According to DFT (LDA), Cd2Zn3Te5 (R3m) has a calculated E_g^dir of 0.566 eV. As measured, Cd0.4Zn0.6Te (alloy, zinc blende, F-43m) has an optical gap of 1.7 eV (film, direct; thermally evaporated, annealed at 400 C in Ar, UV-VIS-NIR spectroscopy).